DFT results

[ωB97X-D3(BJ)] pre-reaction complex of the gas-phase ligand exchange NbH2F3 + AlH3 → NbH3F2 + AlH2F, singlet: Nb–F separation for the bond that undergoes scission in the reaction = 1.86 Å, MBO of the Nb–F bond that breaks in the reaction = 0.99, Al–H separation for the bond that undergoes scission in the reaction = 1.73 Å, MBO of the Al–H bond that breaks in the reaction = 0.41, d(Nb–H) for the bond formed by the reaction = 1.87 Å, niobium-hydrogen bond order from Mayer analysis for the bond that the reaction forms = 0.54
[ωB97X-D3(BJ)] protolytic elimination of HF from NbF5 + HBr to form NbBrF4 in the gas phase: bond length r(Nb–F) (reactant 1, reacting bond) = 1.87 Å, Mayer bond order (MBO) of the reactive Nb–F bond in the first reactant = 0.93, Nb Hirshfeld charge (first reactant) = 1.16 e, R_H–Br (reacting bond in reactant 2) = 1.42 Å, Mayer bond order of the reacting H-Br bond in the second reactant = 0.99